DD-r2SCAN run on rutile SnO2 (space group P42/mnm), Tc on Sn's site, net spin 2 μB at charge +1 and 3 μB at charge 0 (remark: such values missed their lab check) finished: Franck–Condon shift d_FC in charge state +1, from the geometry of charge state 0 = 0.87 eV, Huang–Rhys factor on the q = +1 potential energy surface, starting from the q = 0 structure = 14, effective phonon energy at charge +1, +1/0 configuration coordinate = 54 meV, Franck–Condon shift d_FC in charge state 0, from the geometry of charge state +1 = 0.94 eV, Huang–Rhys factor on the q = 0 potential energy surface, starting from the q = +1 structure = 16, effective phonon energy at charge 0, +1/0 configuration coordinate = 55 meV
r2SCAN meta-GGA run on Ge, Bi_Ge–O_i complex, N↑ − N↓ equivalent to 1 μB at q = 0 and 0 μB at q = -1 (remark: one charge is never the lowest (negative U); the pair isn't bound at some charges; such values missed their lab check) finished: Franck–Condon shift d_FC in charge state 0, from the geometry of charge state -1 = 0.17 eV, Huang–Rhys factor on the q = 0 potential energy surface, starting from the q = -1 structure = 21, effective phonon energy at charge 0, 0/-1 configuration coordinate = 8 meV, Franck–Condon shift d_FC in charge state -1, from the geometry of charge state 0 = 0.37 eV, Huang–Rhys factor on the q = -1 potential energy surface, starting from the q = 0 structure = 24, effective phonon energy at charge -1, 0/-1 configuration coordinate = 15 meV
r2SCAN meta-GGA run on sapphire (Al2O3), Fe_i, total magnetic moment 0 μB for q = +2 and 1 μB for q = +1, metastable configuration at q = +1 (remark: the spin is unsure; a lower electronic state was found; such values missed their lab check) finished: Franck–Condon shift d_FC in charge state +2, from the geometry of charge state +1 = 1.56 eV, Huang–Rhys factor on the q = +2 potential energy surface, starting from the q = +1 structure = 19, effective phonon energy at charge +2, +2/+1 configuration coordinate = 76 meV, Franck–Condon shift d_FC in charge state +1, from the geometry of charge state +2 = 1.59 eV, Huang–Rhys factor on the q = +1 potential energy surface, starting from the q = +2 structure = 20, effective phonon energy at charge +1, +2/+1 configuration coordinate = 74 meV
DD-r2SCAN run on Si, S_Si–S_Si complex, N↑ − N↓ equivalent to 1 μB at q = +1 and 0 μB at q = 0 (remark: depends on the cell's size; such values missed their lab check) finished: Franck–Condon shift d_FC in charge state +1, from the geometry of charge state 0 = 0.01 eV, Huang–Rhys factor on the q = +1 potential energy surface, starting from the q = 0 structure = 0.56, effective phonon energy at charge +1, +1/0 configuration coordinate = 26 meV, Franck–Condon shift d_FC in charge state 0, from the geometry of charge state +1 = 0.01 eV, Huang–Rhys factor on the q = 0 potential energy surface, starting from the q = +1 structure = 0.55, effective phonon energy at charge 0, +1/0 configuration coordinate = 25 meV
r2SCAN meta-GGA run on monoclinic ZrO2, N_i, N↑ − N↓ equivalent to 0 μB at q = -1 and 1 μB at q = -2 (remark: a lower electronic state was found; one charge is never the lowest (negative U); from an extrapolated curve; such values missed their lab check) finished: Franck–Condon shift d_FC in charge state -2, from the geometry of charge state -1 = 2.56 eV
HISS run on rhombohedral lanthanum aluminum oxide, Bi atom occupying an Al lattice site, spin state with total moment 1 μB for defect charge +1 and 0 μB for defect charge 0 (remark: one charge is never the lowest (negative U); such values missed their lab check) finished: Franck–Condon shift d_FC in charge state +1, from the geometry of charge state 0 = 1.37 eV, Huang–Rhys factor on the q = +1 potential energy surface, starting from the q = 0 structure = 52, effective phonon energy at charge +1, +1/0 configuration coordinate = 22 meV, Franck–Condon shift d_FC in charge state 0, from the geometry of charge state +1 = 1.33 eV, Huang–Rhys factor on the q = 0 potential energy surface, starting from the q = +1 structure = 41, effective phonon energy at charge 0, +1/0 configuration coordinate = 27 meV
HSE06 hybrid DFT run on cubic Y2O3, Sb_Y, at the Y site with 6 O neighbors (average distance 2.28 Å), spin moment 1 μB in the +1 charge state and 0 μB in the 0 charge state (remark: one charge is never the lowest (negative U); such values missed their lab check) finished: Franck–Condon shift d_FC in charge state +1, from the geometry of charge state 0 = 1.36 eV, Huang–Rhys factor on the q = +1 potential energy surface, starting from the q = 0 structure = 35, effective phonon energy at charge +1, +1/0 configuration coordinate = 34 meV, Franck–Condon shift d_FC in charge state 0, from the geometry of charge state +1 = 1.43 eV, Huang–Rhys factor on the q = 0 potential energy surface, starting from the q = +1 structure = 38, effective phonon energy at charge 0, +1/0 configuration coordinate = 33 meV
r2SCAN meta-GGA run on monoclinic HfO2 (space group P21/c), Ti on Hf's site next to interstitial Li, net spin 1 μB at charge 0 and 2 μB at charge -1 (remark: such values missed their lab check) finished: Franck–Condon shift d_FC in charge state 0, from the geometry of charge state -1 = 0.77 eV, Huang–Rhys factor on the q = 0 potential energy surface, starting from the q = -1 structure = 14, effective phonon energy at charge 0, 0/-1 configuration coordinate = 45 meV, effective phonon energy at charge -1, 0/-1 configuration coordinate = 40 meV
r2SCAN meta-GGA run on anatase (TiO2), Cu_Ti, N↑ − N↓ equivalent to 5 μB at q = +2 and 4 μB at q = +1 (remark: the same atoms are lower as another defect; from an extrapolated curve; such values missed their lab check) finished: Franck–Condon shift d_FC in charge state +2, from the geometry of charge state +1 = 0.66 eV, Huang–Rhys factor on the q = +2 potential energy surface, starting from the q = +1 structure = 16
HSE06 hybrid DFT run on zinc-blende SiGe (space group F-43m), P on Ge's site next to a vacancy of Ge, an ordered alloy, net spin 0 μB at charge +1 and 1 μB at charge 0, in a metastable form at charge 0 (remark: the same atoms are lower as another defect; such values missed their lab check) finished: Franck–Condon shift d_FC in charge state +1, from the geometry of charge state 0 = 0.15 eV, Huang–Rhys factor on the q = +1 potential energy surface, starting from the q = 0 structure = 15, effective phonon energy at charge +1, +1/0 configuration coordinate = 10 meV, Franck–Condon shift d_FC in charge state 0, from the geometry of charge state +1 = 0.18 eV, Huang–Rhys factor on the q = 0 potential energy surface, starting from the q = +1 structure = 18, effective phonon energy at charge 0, +1/0 configuration coordinate = 10 meV
r2SCAN meta-GGA run on hexagonal La2O3, Sn_La, total magnetic moment 0 μB for q = +1 and 1 μB for q = 0, metastable configuration at q = 0 (remark: one charge is never the lowest (negative U); from an extrapolated curve; such values missed their lab check) finished: Franck–Condon shift d_FC in charge state 0, from the geometry of charge state +1 = 1.90 eV
HSE06 hybrid DFT run on zinc-blende InP (space group F-43m), In on P's site, net spin 1 μB at charge -1 and 0 μB at charge -2 (remark: such values missed their lab check) finished: Franck–Condon shift d_FC in charge state -1, from the geometry of charge state -2 = 0.24 eV, Huang–Rhys factor on the q = -1 potential energy surface, starting from the q = -2 structure = 16, effective phonon energy at charge -1, -1/-2 configuration coordinate = 13 meV, Franck–Condon shift d_FC in charge state -2, from the geometry of charge state -1 = 0.26 eV, Huang–Rhys factor on the q = -2 potential energy surface, starting from the q = -1 structure = 16, effective phonon energy at charge -2, -1/-2 configuration coordinate = 15 meV
r2SCAN meta-GGA run on monoclinic InGaZnO4 (space group #10), Zn_Ga–Va_Ga complex, cation-ordered cell, M = 2 μB at charge 0, M = 1 μB at charge -1 (remark: such values missed their lab check) finished: Franck–Condon shift d_FC in charge state 0, from the geometry of charge state -1 = 0.72 eV, Huang–Rhys factor on the q = 0 potential energy surface, starting from the q = -1 structure = 23, effective phonon energy at charge 0, 0/-1 configuration coordinate = 23 meV, Franck–Condon shift d_FC in charge state -1, from the geometry of charge state 0 = 1.36 eV, Huang–Rhys factor on the q = -1 potential energy surface, starting from the q = 0 structure = 38, effective phonon energy at charge -1, 0/-1 configuration coordinate = 33 meV
r2SCAN+rVV10 with HSE06 band edges run on AlSb, Ru_Al (remark: unreliable, as a larger cell changes the relaxation energy greatly) finished: d_FC (electron capture, initial charge state +1) = 0.18 eV
HSE06 hybrid DFT run on CdTe, F_Te, N↑ − N↓ equivalent to 1 μB at q = 0 and 0 μB at q = -1 (remark: one charge is never the lowest (negative U); it has rearranged away from the named sites; such values missed their lab check) finished: Franck–Condon shift d_FC in charge state 0, from the geometry of charge state -1 = 0.54 eV, Huang–Rhys factor on the q = 0 potential energy surface, starting from the q = -1 structure = 85, effective phonon energy at charge 0, 0/-1 configuration coordinate = 6 meV, Franck–Condon shift d_FC in charge state -1, from the geometry of charge state 0 = 0.76 eV, Huang–Rhys factor on the q = -1 potential energy surface, starting from the q = 0 structure = 51, effective phonon energy at charge -1, 0/-1 configuration coordinate = 15 meV
HSE06 hybrid DFT run on diamond (C), Sc_C, N↑ − N↓ equivalent to 1 μB at q = 0 and 0 μB at q = -1 (remark: such values missed their lab check) finished: Franck–Condon shift d_FC in charge state 0, from the geometry of charge state -1 = 0.50 eV, Huang–Rhys factor on the q = 0 potential energy surface, starting from the q = -1 structure = 15, effective phonon energy at charge 0, 0/-1 configuration coordinate = 35 meV, Franck–Condon shift d_FC in charge state -1, from the geometry of charge state 0 = 0.41 eV, Huang–Rhys factor on the q = -1 potential energy surface, starting from the q = 0 structure = 18, effective phonon energy at charge -1, 0/-1 configuration coordinate = 23 meV
HISS run on 2H-WS2 (space group P63/mmc), vacancy of W, net spin 2 μB at charge -2 and 1 μB at charge -3 (remark: the spin is unsure; an unsure charge correction; such values missed their lab check) finished: Franck–Condon shift d_FC in charge state -2, from the geometry of charge state -3 = 0.04 eV, Huang–Rhys factor on the q = -2 potential energy surface, starting from the q = -3 structure = 2.4, effective phonon energy at charge -2, -2/-3 configuration coordinate = 18 meV, Franck–Condon shift d_FC in charge state -3, from the geometry of charge state -2 = 0.04 eV, Huang–Rhys factor on the q = -3 potential energy surface, starting from the q = -2 structure = 2.4, effective phonon energy at charge -3, -2/-3 configuration coordinate = 17 meV
r2SCAN meta-GGA run on 3C-SiC (space group #216), Co_Si, total magnetic moment 1 μB for q = 0 and 2 μB for q = -1, metastable configuration at q = -1 (remark: such values missed their lab check) finished: Franck–Condon shift d_FC in charge state 0, from the geometry of charge state -1 = 0.31 eV, Huang–Rhys factor on the q = 0 potential energy surface, starting from the q = -1 structure = 5.7, effective phonon energy at charge 0, 0/-1 configuration coordinate = 46 meV, Franck–Condon shift d_FC in charge state -1, from the geometry of charge state 0 = 0.32 eV, Huang–Rhys factor on the q = -1 potential energy surface, starting from the q = 0 structure = 5.4, effective phonon energy at charge -1, 0/-1 configuration coordinate = 50 meV
HSE06 hybrid DFT run on GaP, Zr_Ga, N↑ − N↓ equivalent to 1 μB at q = 0 and 2 μB at q = -1 (remark: such values missed their lab check) finished: Franck–Condon shift d_FC in charge state 0, from the geometry of charge state -1 = 0.07 eV, Huang–Rhys factor on the q = 0 potential energy surface, starting from the q = -1 structure = 3.0, effective phonon energy at charge 0, 0/-1 configuration coordinate = 20 meV, Franck–Condon shift d_FC in charge state -1, from the geometry of charge state 0 = 0.07 eV, Huang–Rhys factor on the q = -1 potential energy surface, starting from the q = 0 structure = 2.9, effective phonon energy at charge -1, 0/-1 configuration coordinate = 20 meV
HISS run on rutile GeO2, Co_Ge, total magnetic moment 2 μB for q = -1 and 3 μB for q = -2, metastable configuration at q = -1 (remark: a lower electronic state was found; such values missed their lab check) finished: Franck–Condon shift d_FC in charge state -1, from the geometry of charge state -2 = 1.20 eV, Huang–Rhys factor on the q = -1 potential energy surface, starting from the q = -2 structure = 16, effective phonon energy at charge -1, -1/-2 configuration coordinate = 71 meV, Franck–Condon shift d_FC in charge state -2, from the geometry of charge state -1 = 1.27 eV, Huang–Rhys factor on the q = -2 potential energy surface, starting from the q = -1 structure = 17, effective phonon energy at charge -2, -1/-2 configuration coordinate = 68 meV
DD-r2SCAN run on GaN, Cd_Ga–Va_Ga complex, N↑ − N↓ equivalent to 3 μB at q = -1 and 2 μB at q = -2 (remark: the spin is unsure; the pair isn't bound at some charges; such values missed their lab check) finished: Franck–Condon shift d_FC in charge state -1, from the geometry of charge state -2 = 0.56 eV, Huang–Rhys factor on the q = -1 potential energy surface, starting from the q = -2 structure = 13, effective phonon energy at charge -1, -1/-2 configuration coordinate = 35 meV, Franck–Condon shift d_FC in charge state -2, from the geometry of charge state -1 = 0.62 eV, Huang–Rhys factor on the q = -2 potential energy surface, starting from the q = -1 structure = 14, effective phonon energy at charge -2, -1/-2 configuration coordinate = 37 meV
HISS run on BN (space group F-43m), Ti on B's site, net spin 0 μB at charge +1 and 1 μB at charge 0 (remark: such values missed their lab check) finished: Franck–Condon shift d_FC in charge state +1, from the geometry of charge state 0 = 0.57 eV, Huang–Rhys factor on the q = +1 potential energy surface, starting from the q = 0 structure = 4.6, effective phonon energy at charge +1, +1/0 configuration coordinate = 112 meV, Franck–Condon shift d_FC in charge state 0, from the geometry of charge state +1 = 0.59 eV, Huang–Rhys factor on the q = 0 potential energy surface, starting from the q = +1 structure = 4.8, effective phonon energy at charge 0, +1/0 configuration coordinate = 114 meV
HISS run on AlN, P_Al, total magnetic moment 1 μB for q = +1 and 0 μB for q = 0, metastable configuration at q = +1 (remark: one charge is never the lowest (negative U); such values missed their lab check) finished: Franck–Condon shift d_FC in charge state +1, from the geometry of charge state 0 = 1.54 eV, Huang–Rhys factor on the q = +1 potential energy surface, starting from the q = 0 structure = 32, effective phonon energy at charge +1, +1/0 configuration coordinate = 44 meV, Franck–Condon shift d_FC in charge state 0, from the geometry of charge state +1 = 1.89 eV, Huang–Rhys factor on the q = 0 potential energy surface, starting from the q = +1 structure = 30, effective phonon energy at charge 0, +1/0 configuration coordinate = 61 meV
HSE06 hybrid DFT run on AlAs, Ge_Al, N↑ − N↓ equivalent to 0 μB at q = +1 and 1 μB at q = 0 (remark: such values missed their lab check) finished: Franck–Condon shift d_FC in charge state +1, from the geometry of charge state 0 = 0.22 eV, Huang–Rhys factor on the q = +1 potential energy surface, starting from the q = 0 structure = 8.5, effective phonon energy at charge +1, +1/0 configuration coordinate = 24 meV, Franck–Condon shift d_FC in charge state 0, from the geometry of charge state +1 = 0.19 eV, Huang–Rhys factor on the q = 0 potential energy surface, starting from the q = +1 structure = 8.1, effective phonon energy at charge 0, +1/0 configuration coordinate = 22 meV
HSE06 hybrid DFT run on low quartz (SiO2), B_Si–Ge_Si complex, total magnetic moment 1 μB for q = -2 and 0 μB for q = -3, metastable configuration at q = -2 (remark: it has rearranged away from the named sites; one charge is never the lowest (negative U); the pair isn't bound at some charges; an unsure charge correction; such values missed their lab check) finished: Franck–Condon shift d_FC in charge state -2, from the geometry of charge state -3 = 1.35 eV, Huang–Rhys factor on the q = -2 potential energy surface, starting from the q = -3 structure = 33, effective phonon energy at charge -2, -2/-3 configuration coordinate = 34 meV, Franck–Condon shift d_FC in charge state -3, from the geometry of charge state -2 = 1.49 eV, Huang–Rhys factor on the q = -3 potential energy surface, starting from the q = -2 structure = 35, effective phonon energy at charge -3, -2/-3 configuration coordinate = 36 meV
HISS run on beta-Ga2O3 (space group #12), Pd_Ga, at the Ga site with 6 O neighbors (average distance 2.00 Å), spin moment 0 μB in the +1 charge state and 1 μB in the 0 charge state (remark: such values missed their lab check) finished: Franck–Condon shift d_FC in charge state +1, from the geometry of charge state 0 = 1.34 eV, Huang–Rhys factor on the q = +1 potential energy surface, starting from the q = 0 structure = 24, effective phonon energy at charge +1, +1/0 configuration coordinate = 52 meV, Franck–Condon shift d_FC in charge state 0, from the geometry of charge state +1 = 1.37 eV, Huang–Rhys factor on the q = 0 potential energy surface, starting from the q = +1 structure = 28, effective phonon energy at charge 0, +1/0 configuration coordinate = 44 meV
DD-r2SCAN run on wurtzite ZnO (space group P63mc), Fe on Zn's site, net spin 5 μB at charge +1 and 4 μB at charge 0 (remark: such values missed their lab check) finished: Franck–Condon shift d_FC in charge state +1, from the geometry of charge state 0 = 1.01 eV, Huang–Rhys factor on the q = +1 potential energy surface, starting from the q = 0 structure = 16, effective phonon energy at charge +1, +1/0 configuration coordinate = 60 meV, effective phonon energy at charge 0, +1/0 configuration coordinate = 54 meV, FWHM at 0 K of the luminescence from hole capture by a centre of charge 0 = 0.57 eV
HSE06 hybrid DFT run on CuAu-I ordered InGaAs2 (space group #115), Au_Ga, N↑ − N↓ equivalent to 0 μB at q = 0 and 1 μB at q = -1 (remark: the spin is unsure; such values missed their lab check) finished: Franck–Condon shift d_FC in charge state 0, from the geometry of charge state -1 = 0.08 eV, Huang–Rhys factor on the q = 0 potential energy surface, starting from the q = -1 structure = 6.2, effective phonon energy at charge 0, 0/-1 configuration coordinate = 11 meV, Franck–Condon shift d_FC in charge state -1, from the geometry of charge state 0 = 0.09 eV, Huang–Rhys factor on the q = -1 potential energy surface, starting from the q = 0 structure = 6.6, effective phonon energy at charge -1, 0/-1 configuration coordinate = 11 meV
r2SCAN meta-GGA run on bixbyite In2O3, C_O, N↑ − N↓ equivalent to 1 μB at q = +3 and 0 μB at q = +2 (remark: it has rearranged away from the named sites; a lower state was found; one charge is never the lowest (negative U); from an extrapolated curve; such values missed their lab check) finished: Franck–Condon shift d_FC in charge state +2, from the geometry of charge state +3 = 0.86 eV, Huang–Rhys factor on the q = +2 potential energy surface, starting from the q = +3 structure = 43
HSE06 hybrid DFT run on cubic Ga7AlAs8 (space group #216), Sr_Ga, ordered alloy, 24g site, 4 As neighbours at a mean 2.46 Å (remark: may be too deep; unreliable, as a larger cell changes the relaxation energy greatly; not checked against measurements) finished: d_FC (electron capture, initial charge state 0) = 0.28 eV, mean phonon energy ħω for electron capture at q = 0 = 16 meV
r2SCAN meta-GGA run on tetragonal SrTiO3 (space group I4/mcm), Ir on Ti's site, net spin 3 μB at charge +2 and 2 μB at charge +1 (remark: depends on the cell's size; may include a distortion of the host itself; such values missed their lab check) finished: Franck–Condon shift d_FC in charge state +2, from the geometry of charge state +1 = 0.74 eV, Huang–Rhys factor on the q = +2 potential energy surface, starting from the q = +1 structure = 15, effective phonon energy at charge +2, +2/+1 configuration coordinate = 38 meV, Franck–Condon shift d_FC in charge state +1, from the geometry of charge state +2 = 0.75 eV, Huang–Rhys factor on the q = +1 potential energy surface, starting from the q = +2 structure = 14, effective phonon energy at charge +1, +2/+1 configuration coordinate = 40 meV
r2SCAN meta-GGA run on MgO (space group Fm-3m), Sn on Mg's site, net spin 0 μB at charge +2 and 1 μB at charge +1 (remark: one charge is never the lowest (negative U); such values missed their lab check) finished: Franck–Condon shift d_FC in charge state +2, from the geometry of charge state +1 = 1.60 eV, Huang–Rhys factor on the q = +2 potential energy surface, starting from the q = +1 structure = 19, effective phonon energy at charge +2, +2/+1 configuration coordinate = 80 meV, effective phonon energy at charge +1, +2/+1 configuration coordinate = 74 meV, FWHM at 0 K of the luminescence from hole capture by a centre of charge +1 = 0.82 eV